DFT results

Ga6Te3Se2S, sheet; DFT (LDA) (remark: doubtful: the cell and its end members may not have kept one structure); energy of mixing from Ga2TeSe and Ga2TeS as such sheets -2.105 meV/atom